Q: What does r²SCAN-L give for ordered Ta₂.₇₅Nb₀.₂₅Cr (Pm3̄m) (remark: doubtful: it includes the strain energy of another functional's geometry)?
A: The ΔH_mix relative to Nb₃Cr (Fm3̄m) and Ta₃Cr (Fm3̄m) is -6.421 meV per atom.